Within r2SCAN meta-GGA, a Zn atom (bonded to 4 O; 2.05 Å from the defect) at an O vacancy (charge +2; the missing O was bonded to 1 Ga and 3 Zn; nearest metals Zn at 2.0 Å, Zn at 2.0 Å, Ga at 2.2 Å, Zn at 2.8 Å and Ga at 3.0 Å) in amorphous phase of In-Ga-Zn-O with 1:3:6 cation stoichiometry (remark: such values missed their lab check; a learned potential made the glass; includes a lasting rearrangement of the glass; the sign means little, as η is near 1) is found to have a QCC C_Q for Zn-67 of -17.6 MHz and an EFG asymmetry parameter η of 0.93.
Within HSE06 (relaxed in HSE06), amorphous indium aluminum oxide (In:Al = 2:1 in atomic ratio) with interstitial hydrogen (mean over sites, Fermi level at the conduction band minimum, against ½H2) (remark: a learned potential made the glass; not checked against measurements) is found to have an E_f (q = +1) of -0.56 eV and a formation energy in charge state -1 (hydride configurations only for charge -1) of 0.93 eV.
Within ωB97M-V//ωB97X-D3(BJ), the gas-phase dissociation AlCl2(iPr-amd) → AlCl(iPr-amd) + Cl (iPr-amd: N,N'-diisopropylacetamidinato) (remark: not checked against measurements) is found to have an energy required to break the bond at T = 0 K of 5.51 eV.
Within optB88-vdW on rev-vdW-DF2 geometries, an ordered monolayer of the phosphonic acid C12H11O3P (R-PO(OH)2 → RPO3H* + H*, R = biphenyl-4-yl, H* on a surface anion) on uncoated wurtzite-phase ZnO (10-10) (packing density 2.39 molecules/nm², 2 per supercell) (remark: this kind of calculation missed its lab check; such changes were mostly too negative; protons moved, so the layer isn't quite the equation's product) is found to have a WF shift vs. uncoated substrate (flat-band vacuum-level step) of -0.10 eV.
the gas-phase dissociative ionization e⁻ + SnCl2(NHMe2) → SnCl(NHMe2) + Cl⁺ + 2 e⁻ was studied in CCSD(T)//ωB97X-D3(BJ) (remark: not checked against measurements), where its minimum energy thermochemically required for the reaction at 0 K equals 17.07 eV.
An Au_Al center in w-aluminum nitride (total magnetization (μB): 2 for q = +2, 3 for q = +1) was studied in DD-r2SCAN (remark: such values missed their lab check), where its lattice relaxation energy in charge state +2, starting from the relaxed structure of charge state +1 equals 0.58 eV, its Huang–Rhys factor for lattice relaxation after the charge-state change +1 → +2, evaluated in charge state +2 equals 24, its effective mode energy in charge state +2, one-dimensional +2/+1 configuration coordinate equals 17 meV, its lattice relaxation energy in charge state +1, starting from the relaxed structure of charge state +2 equals 0.86 eV, its Huang–Rhys factor for lattice relaxation after the charge-state change +2 → +1, evaluated in charge state +1 equals 31 and its effective mode energy in charge state +1, one-dimensional +2/+1 configuration coordinate equals 23 meV.
Within r2SCAN+rVV10, an IrAl/HfO2/IrAl capacitor (polar Pca2_1 (001) film, (110) electrodes, short-circuited) (8 cation planes thick, CsCl-type IrAl strained to fit the film, abrupt single-domain model, polarization counted from cubic fluorite, polarized from bottom to top, with one O moved from the film's outermost layer into the electrode at the bottom interface, one per 79 Å², neutral cell, planes counted from the interface that the polarization points away from) (remark: not checked against measurements) is found to have a DOS at the Fermi level in cation layer 7 of 0.0039 per eV per cation and a DOS at the Fermi level in cation layer 8 of 0.062 per eV per cation.
Within HSE06 hybrid DFT, Nb on Ga's site in zinc-blende GaP [F-43m] (charge +1, spin 1/2, about D2d symmetry, nucleus: Nb with 4 P at 2.42 Å, part of the defect and with the most spin) (remark: transition-metal guests' couplings missed their lab check; the orbital term is left out, and may be large) is found to have a dipolar ⁹³Nb hyperfine coupling T (A∥ = A_iso + 2T) of -71.2 MHz.
Within rev-vdW-DF2//r2SCAN+rVV10, a neutral Bi atom on As's site in clean GaAs(001)-β2(2×4) (surface supercell of 2.55 nm²) (remark: r2SCAN+rVV10 missed its lab check) is found to have a surface segregation energy from layer 7 to the outermost layer, negative if favored of -0.99 eV, a segregation energy from the seventh atomic layer to the third atomic layer (a fourfold site) (negative if favourable) of -0.40 eV, a segregation energy from the seventh atomic layer to the third atomic layer (a threefold site next to one anion) (negative if favourable) of -0.98 eV and an E_seg (layer 7 → layer 5), negative if favorable of -0.19 eV.
Within r2SCAN on HSE06 geometries, an Ag_Hf center in baddeleyite-type hafnium oxide (charge 0, spin 1/2, about C1 symmetry, nucleus: O with 3 Hf at 2.06 to 2.16 Å and 1 O at 2.36 Å, 2.36 Å from the atom with the most spin) is found to have an eQV_zz/h at the ¹⁷O nucleus of -2.81 MHz and a spin-up minus spin-down electron count in the atom's Voronoi cell of 0.202 electrons.
Within r2SCAN meta-GGA, an O atom (bonded to 2 Ga and 1 Zn; 2.98 Å from the defect) at an O vacancy with one H 3.6 Å away (charge -1; as H on metal; the missing O was bonded to 1 Ga and 3 Zn; the metals nearest to the vacant site are Zn at 1.2 Å, Ga at 1.6 Å, Zn at 2.4 Å, Ga at 3.0 Å and Ga at 3.5 Å) in amorphous phase of In-Ga-Zn-O with 1:3:2 cation stoichiometry (remark: such values missed their lab check; a learned potential made the glass; metals trap two of the electrons, and in HSE06 such forms are almost never as stable as charge +1) is found to have a ¹⁷O quadrupolar coupling constant C_Q of 3.91 MHz and an EFG asymmetry parameter η of 0.75.
La_Zr-Y_Zr in HfZrO4 (HZO) [Pc, No. 7] (polar orthorhombic phase, Hf and Zr in alternate (001) planes, charge 0, atom: O with 1 O at 1.50 Å, 1 Hf at 2.13 Å, 1 Y at 2.16 Å and 1 La at 2.96 Å, 2.2 Å from the defect) was studied in r2SCAN ΔSCF (remark: such values missed their lab check), where its initial-state contribution to the O 1s core-level shift relative to the same site in the perfect crystal equals 2.63 eV.
Within rev-vdW-DF2, the band of the symmetric C-H stretch of CH3 bonded to N (4 modes per cell) at the reacting site after the step Ti(NMe2)4 → Ti(NMe2)3* + NMe2* on bare Ru(0001) (1.0 nm² cell) (remark: such values missed their lab check in r2SCAN+rVV10; the product may have lower forms) is found to have an ω_harm (intensity-weighted mean) of 2833 cm⁻¹.
The reaction N2H4(g) + CH3* → N2H3* + CH4(g) (exchange with a surface group; the molecule's H atom bonds to the surface group's C atom, and the rest of the molecule stays on the surface) at a surface In atom on otherwise H-terminated InN(0001) (H on 3 of every 4 surface atoms, including a neighbouring In, 1.30 nm² slab cell) was studied in r2SCAN+rVV10 (remark: its electronic state is in doubt), where its ZPE contribution to the overall reaction energy, with reactants and products both at infinite separation equals -0.05 eV.
Within harmonic transition-state theory on rev-vdW-DF2, the reaction Cu(hfac)2* → Cu(hfac)* + hfac* on Al-terminated θ-CuAl2(001) precovered with 1.6 CH3CH(CH2)CH3 per nm² (1.83 nm² cell, hfac: hexafluoroacetylacetonate) (remark: this method missed its lab check on clean surfaces' barriers; the layer has a lower arrangement that the search missed; the saddle has no imaginary mode on a rigid slab; the surface itself rearranges; may be too fast, as any rise to the separated fragments isn't counted) is found to have a common logarithm of the reaction probability per surface collision from the gas phase at 300 °C, layer blocking not included of 0.0.
the surface reaction CN(a) → C(a) + N(a) on the Pt(111) facet was studied in optB88-vdW//rev-vdW-DF2 (remark: not checked against measurements), where its energy change of the surface reaction, each species adsorbed on its own equals -0.03 eV.